Calculated properties

Compound, Space group, System, Theory, Result
Ca3BiP, Pnma, holes, HSE06 + spin-orbit coupling, Seebeck coefficient at 300 K (doping 1e+18 per cm³) 377 μV/K; Seebeck coefficient at 300 K (doping 1e+19 per cm³) 199 μV/K; Seebeck coefficient at 300 K (doping 1e+20 per cm³) 95 μV/K; Seebeck coefficient at 300 K (doping 1e+21 per cm³) 25 μV/K
Ca4EuO(BO3)3, Cm, -, DFT (r2SCAN), theoretical non-polar reference's band gap 0.55 eV